First-principles data

Ca3Ge4 [#176] was studied in r2SCAN, where its density equals 4.11 g/cm³, its energy above competing phases equals 13 meV/atom and its cohesive energy equals 3.77 eV/atom.
Within r2SCAN, ordered Mg0.75Zn0.25S [#31] (NSP calculation) is found to have a formation energy of -1.48 eV/atom.